Calculated properties

ordered W0.5Mo0.5O3, sheet by DFT-r2SCAN => computed direct gap Eg,dir 2.465 eV
monoclinic ordered W0.75Mo0.25 (space group P2/m) by DFT-PBE => average volume per atom 16.0 Å^3/atom
Al8P5As3 (space group Pm) by GFN1-xTB (tight binding) => minimum optical phonon frequency ω_min at the Γ point (imaginary modes negative) 54.26 cm-1
hexagonal W2MoC3 (space group P-6m2), -1% uniaxial deformation along [11-20] by PET-OMat-S (machine-learned potential) => E_strained − E_unstrained 2.131 meV per atom, stress along the uniaxial loading direction (positive for tension) -6.330 GPa
CdSe (cadmium(II) selenide), sheet by DFT-PBE => computed direct gap Eg,dir 1.215 eV
cubic ZnTiPt2 (space group Fm-3m) by PET-OMAD-S (machine-learned potential) => average volume per atom 14.7 Å^3/atom
tetragonal ordered KTa0.5Nb0.5O3 (space group P4/mmm), +1.2% shear deformation between [100] and [001] by DFT-PBEsol => nearest-neighbor distance averaged over all atoms 2.154 angstrom, minimum distance from Ta to its nearest neighbors 1.994 angstrom, d_max from Ta to its first coordination shell 1.997 angstrom
ZnGa2 (space group P4/mmm) by WC (remark: doubtful) => average DOS within approximately ±0.2 eV of the Fermi level 0.304 states/eV per atom, mean Fermi velocity ⟨vF⟩ 12.94 10⁵ m/s
hexagonal ordered InSe0.5S0.5 (space group P-6m2) by PET-OMAD-S+D3(BJ) (machine-learned potential) (remark: without LO-TO splitting) => highest phonon wavenumber at q = 0 (without LO–TO splitting) 283 cm-1
cubic Ce3Sn (space group Pm-3m), same cell size and shape as La3Sn by DFT-PBE => minimum optical phonon frequency ω_min at the Γ point (imaginary modes negative) 80.71 cm-1
orthorhombic Ba2LaCu2TlO7 (space group Pmm2) by DFT-r2SCAN => average volume per atom 14.9 Å^3/atom
orthorhombic Mn2PtPd (space group Pmmm), +3.6% uniaxial deformation along [100], cell otherwise fixed by DFT-PBE => magnetic moment 0.00 Bohr magnetons per atom